DFT results

Tc1 Ti4 [I4/m] | r²SCAN with the coupling to phonons | Sommerfeld constant γ from r2SCAN: 28.05 mJ/(mol K²)
Cu12 Li18 P13 [R3] | r2SCAN meta-GGA | calculated bandgap energy: 0.0 eV